Computed values

Compound, Method, Remark, Result
Ru(0001)/BaO-terminated BaTiO3(001) (cubic perovskite structure) stack, r²SCAN+rVV10, -, equilibrium interfacial distance d0 3.26 angstrom
Rh(111) on SiO2(111) (α-cristobalite structure), r²SCAN+rVV10, -, equilibrium interfacial distance d0 2.68 angstrom
1L-SnSe/TiN(110), r²SCAN+rVV10, the sheet didn't stay whole, monolayer–substrate separation 2.179 angstrom
W(110)/K-terminated KMgF3(001) (cubic perovskite structure) stack, r²SCAN+rVV10, -, equilibrium interfacial distance d0 3.36 angstrom